Computed values

When the (110) MgNiSc surface (P4/mmm, tetragonal) (thickness t = 6.7 Å) is calculated with r²SCAN, the surface energy γ is 1.24 J/m^2.

When the (100) GePtS surface (Pca2₁, orthorhombic) (thickness t = 11.7 Å) is calculated with r²SCAN, the surface energy γ is 1.27 J/m^2.

We ran HSE06 on the (010) Rh₂Ti surface (Pnma, orthorhombic) (thickness t = 8.2 Å) (remark: doubtful: it includes the strain energy of another functional's geometry) and found that its surface energy γ is 2.39 J/m^2.

We ran r²SCAN on the (110) F₆MoSr surface (I4/m, tetragonal) (thickness t = 4.3 Å) (remark: doubtful: it includes the strain energy of another functional's geometry) and found that its surface energy γ is 0.27 J/m^2.

When the (110) ordered CdS₀.₅Se₀.₅ surface (I4₁/amd, tetragonal) (thickness t = 5.9 Å) is calculated with r2SCAN+SOC (remark: doubtful: it includes the strain energy of another functional's geometry), the surface energy γ is 0.79 J/m^2.

We ran optB88-vdW on the (112̄0) BaGaInPd surface (R3m, rhombohedral) (thickness t = 4.5 Å) (remark: doubtful: it includes the strain energy of another functional's geometry) and found that its surface energy γ is 0.78 J/m^2.

When the (001) Pt₃Si surface (Pnma, orthorhombic) (thickness t = 5.5 Å) is calculated with r²SCAN, the surface energy γ is 1.70 J/m^2.

We ran HSE06 on the (112̄0) Bi₂LaY surface (R3̄m, rhombohedral) (thickness t = 6.8 Å) (remark: doubtful: it includes the strain energy of another functional's geometry) and found that its surface energy γ is 1.02 J/m^2.

When the (001) surface of Ta2Mn (I4/mmm) (19.3 Å film) is calculated with HSE06 (remark: doubtful: it includes the strain energy of another functional's geometry), the surface energy γ is 3.41 J/m^2.

When the (100) surface of La3CoBi (I4/mcm) (14.9 Å film) is calculated with PBEsol, the surface energy γ is 0.85 J/m^2.

We ran r²SCAN on the (110) Ni₅Ta₂ surface (Ibam, orthorhombic) (thickness t = 11.0 Å) and found that its surface energy γ is 2.43 J/m^2.

When the (112̄0) ordered Sr₀.₂₅Ca₀.₇₅Cu surface (P3m1, trigonal) (thickness t = 6.2 Å) is calculated with HSE06 (remark: doubtful: it includes the strain energy of another functional's geometry), the surface energy γ is 0.69 J/m^2.

We ran Stillinger-Weber (force field) on the (100) Cd₂SeTe₂Zn surface (I4̄m2, tetragonal) (thickness t = 11.0 Å) and found that its surface energy γ is 0.68 J/m^2.

When the (110) SeZr₃ surface (I4̄, tetragonal) (thickness t = 7.8 Å) is calculated with LDA (remark: doubtful: it includes the strain energy of another functional's geometry), the surface energy γ is 1.63 J/m^2.

We ran SevenNet-0 (machine-learned potential) on the (010) C₂NTi₃ surface (Immm, orthorhombic) (thickness t = 6.4 Å) and found that its surface energy γ is 1.79 J/m^2.

When the (010) ordered In₀.₂Ga₀.₆Al₀.₂P surface (Cm, monoclinic) (thickness t = 7.8 Å) is calculated with PBEsol, the surface energy γ is 0.84 J/m^2.